Calculated properties

According to DFT-LDA, the orthorhombic ordered CdS0.4Te0.6(100) surface in Imm2 (4.4 Å film) has an electron affinity of 3.74 eV.
At the r²SCAN+rVV10 level, the monoclinic Ca2AlGeAs(010) surface in P2_1/m (12.7 Å film) shows an electron affinity of 3.19 eV.
At the HSE06 hybrid DFT level, the (110) face of cubic potassium hexafluoronickelate(IV) in Fm-3m (11.4 Å film) shows an electron affinity of 5.65 eV.
At the BLYP level, a 2D slab of PtSSe shows an electron affinity of 4.22 eV.
At the HSE06 hybrid DFT level, the monoclinic ordered Bi2Se0.5Te2.5(010) surface in C2/m (8.7 Å film) shows an electron affinity of 4.68 eV.
According to SCAN, the monoclinic ordered AgAlS0.5Se1.5(100) surface in C2 (5.4 Å film) (remark: doubtful: the result may owe much to the strain of another method's geometry) has an electron affinity of 4.43 eV.
At the r²SCAN+D3(BJ) level, a sheet of WSTe in Pmma (2 layers) shows an electron affinity of 3.86 eV.
At the HSE06@PBE level, the monoclinic ordered Si0.5Ge0.5(010) surface in Cm (7.9 Å film, hydrogen-capped) shows an electron affinity of 3.10 eV.
At the DFT (PBEsol) level, the (11-20) surface of K4CdBi2 in R-3m (9.1 Å film) shows an electron affinity of 2.91 eV.
According to HSE12s, the tetragonal Sr2MnO3F(100) surface in P4/nmm (7.6 Å film) (remark: not the ground state) has an electron affinity of 2.79 eV.
According to DFT (PBEsol), the rhombohedral ordered In0.5Al0.5As0.5Sb0.5(11-20) surface in R3m (8.6 Å film) has an electron affinity of 4.06 eV.
According to HSE06 hybrid DFT, the rhombohedral ZnInAsTe(11-20) surface in R3m (6.4 Å film) has an electron affinity of 4.08 eV.
According to r²SCAN+SOC, the (100) surface of Li2SrAsH in Cmcm (6.3 Å film) has an electron affinity of 2.28 eV.
At the HSE06 hybrid DFT level, the (110) surface of Cs2SeCl6 in Fm-3m (10.9 Å film) shows an electron affinity of 3.58 eV.
According to PBEsol+D3, a 2D slab of ordered GaSe0.5S0.5 has an electron affinity of 4.00 eV.
At the mTASK level, the monoclinic HfSnO4(010) surface in P2/c (11.5 Å film) shows an electron affinity of 2.29 eV.